DFT results

With r²SCAN+rVV10, we obtain for CsMnO2 (space group Cmcm) a bulk modulus of 35 GPa.

Calculations on PbZrF6 (space group Ama2) with GGA-PBE yield a magnetic moment of 0.0 μB per atom.

Calculations on BiCaBr2 (space group R-3m, no. 166) with HSE06 hybrid DFT yield a calculated least direct gap of 1.10 eV.

With r²SCAN+rVV10, we obtain for Ni2SrO4Br (space group P2_1/m, no. 11) a volume of 16 Å³ per atom.

Calculations on SnFeLiO4 (space group Cmc2_1, no. 36) with r²SCAN+U yield a magnetic moment of 0.0 μB per atom.

With r2SCAN meta-GGA, we obtain for Cs2TiI2Br4 (space group I4/mmm) an electronic permittivity by r2SCAN of 4.25.

Calculations on Cs2In3Sb3Te (space group Cm) with r²SCAN+rVV10 yield a calculated band gap of 0.9 eV.

With HSE06 hybrid DFT, we obtain for Cs2AgAlF6 (space group Fm-3m) a calculated band gap of 5.7 eV.

Calculations on Ag2KAsSe4 (space group I-42m, no. 121) with r²SCAN+rVV10 yield a calculated band gap of 0.2 eV.

Calculations on MgAl2ZrN4 (space group R3m) with HSE06 hybrid DFT yield a calculated least direct gap of 2.36 eV.

Calculations on SrHSeI (space group P6_3mc, no. 186) with HSE06 hybrid DFT yield a calculated least direct gap of 4.38 eV.

Calculations on MoK2Cl6 (space group I4/mmm, no. 139) with r2SCAN meta-GGA yield a largest atomic moment of 1.34 μB and a magnetisation of 0.00 T.